{"compound": "rhombohedral MgZn4S4Te", "space_group": "R3m", "method": "mBJ", "theoretical bandgap [eV]": 1.65}
{"compound": "orthorhombic La2OSe2", "space_group": "Ibam", "method": "hybrid DFT (HSE06)", "theoretical bandgap [eV]": 1.48}
{"compound": "wurtzite cadmium oxide", "system": "under uniaxial strain of +2% in the [1-100] direction", "method": "DFT-PBEsol", "lowest optical phonon frequency at Γ (imaginary shown as negative) [cm^-1]": 55.76}
{"compound": "rhombohedral HIrSSe", "space_group": "R3m", "method": "hybrid DFT (HSE06)", "theoretical E_g^dir [eV]": 2.708}
{"compound": "orthorhombic Si2CGe", "space_group": "Pmm2", "system": "under uniaxial strain of -2.25% in the [010] direction", "method": "DFT (r2SCAN)", "remark": "doubtful", "total energy per atom referenced to zero strain [meV/atom]": 5.178}
{"compound": "tetragonal PbGaAlTe4", "space_group": "P4/nbm", "method": "DFT (r2SCAN)", "electron effective mass [m0]": 0.10}
{"compound": "orthorhombic Sn2GeSi5", "space_group": "Cmm2", "method": "DFT-PBEsol", "V/N [Å^3/atom]": 23.6}
{"compound": "Mg3Zn2S3Se2", "space_group": "R3m", "system": "-2.25% uniaxial strain along [1-100], other dimensions held", "method": "DFT (r2SCAN)", "remark": "without LO-TO splitting", "highest-frequency Γ mode without LO–TO splitting [cm^-1]": 400}
{"compound": "trigonal discandium carbide (Sc2C)", "space_group": "P-3m1", "method": "DFT (r2SCAN)", "remark": "without LO-TO splitting", "highest-frequency Γ mode without LO–TO splitting [cm^-1]": 475}
{"compound": "tetragonal CuAgHgSnS4", "space_group": "I-4", "system": "(001) plane strained biaxially by +1.5%", "method": "DFT-PBEsol", "lowest optical phonon frequency at Γ (imaginary shown as negative) [cm^-1]": 34.00}
{"compound": "BaLa2O3", "space_group": "P-3m1", "method": "MACE-MPA-0 (machine-learned potential)", "formation energy per atom [eV atom⁻¹]": -2.84}
{"compound": "rhombohedral GeSn9", "space_group": "R3m", "system": "(0001) plane strained biaxially by -1.5%", "method": "DFT (r2SCAN)", "remark": "without LO-TO splitting", "highest-frequency Γ mode without LO–TO splitting [cm^-1]": 218}